| formula | system | theory | remark | N<sub>contacts</sub>/A for N(film)–Ti(electrode) [per nm²] | shortest distance from a film nitrogen atom to an electrode titanium atom [Å] | average N(film)–Ti(electrode) contact distance [Å] | N<sub>contacts</sub>/A for Al(film)–Ti(electrode) [per nm²] | shortest distance from a film aluminum atom to an electrode titanium atom [Å] | average Al(film)–Ti(electrode) contact distance [Å] |
|---|---|---|---|---|---|---|---|---|---|
| capacitor at V = 0 (film: wurtzite AlN (0001), both electrodes: TiN (111) with Ti termination) | 8 cation planes thick, rock-salt TiN strained to fit the film, abrupt single-domain model, with 1/3 N removed for each outermost cation at its top interface, polarized away from the top interface, at the interface that the polarization points away from | r2SCAN+rVV10 | not checked against measurements | 24.0 | 2.29 | 2.30 | 36.0 | 2.75 | 2.77 |